Calculated properties

Compound; Symmetry; System; Functional; Remark; Result
intermetallic RhPdGa; I4mm, #107; Rh_Ga^×, 27-atom supercell, referenced to the pure elements; LDA; doubtful: it includes the strain energy of another functional's geometry; formation enthalpy 2.18 eV
ordered Zr0.5Ti0.5I2; Cm, #8; sheet, 1 monolayer; MACE-MPA-0+D3(BJ) (machine-learned potential); -; formation enthalpy -1.04 eV/atom